We ran DFT-HSE06 on the (100) surface of CaIr2GaSi in P4/nmm (8.2 Å film) (remark: doubtful: it includes the strain energy of another functional's geometry) and found that its surface energy per unit area is 1.61 J/m². When the (001) surface of CaRhSn2 in Cmcm (3.7 Å film) is calculated with DFT-HSE06, the vacuum work function is 4.29 eV. We ran DFT-HSE06 on the (010) surface of RbTlCdSe2 in C2/m (8.8 Å film) and found that its IP is 4.49 eV. We ran DFT-PBEsol on a neutral Ag-on-Cd antisite defect in potassium silver cadmium sulfide (KAgCdS2) in P2/c (30 atoms per supercell) and found that its total magnetization of the cell is 0.990 μ_B and its largest on-site spin moment is 0.184 μ_B.